Simulation summary

## 4H-SiC (P63mc, hexagonal), B_C, 4H polytype, charge +1, spin 1, on the quasi-cubic site of C, about Cs symmetry, nucleus: C with 4 Si at 1.89 to 1.90 Å, 3.08 Å from the atom with the most spin, mean of 2 alike
HSE06 results
remark: the ground state is unsure
¹³C isotropic hyperfine parameter a_iso: 6.46 MHz
axial component b of the carbon-13 hyperfine tensor (A∥ = a + 2b): 5.16 MHz
integrated spin magnetization in the atom's Voronoi volume: 0.105 electrons
PAW-sphere s spin population of the atom: 0.004 electrons
Np↑ − Np↓ in the atom's PAW sphere: 0.065 electrons

## diamond (C), F_C, charge 0, spin 3/2, about C3v symmetry, nucleus: C with 4 C at 1.47 to 1.55 Å, 1.47 Å from the atom with the most spin, mean of 3 alike
PBEsol on HSE06 geometries results
remark: a state with opposed spins is lower; not HSE06's ground state
¹³C isotropic hyperfine parameter a_iso: -8.09 MHz
axial component b of the carbon-13 hyperfine tensor (A∥ = a + 2b): 0.62 MHz
integrated spin magnetization in the atom's Voronoi volume: 0.008 electrons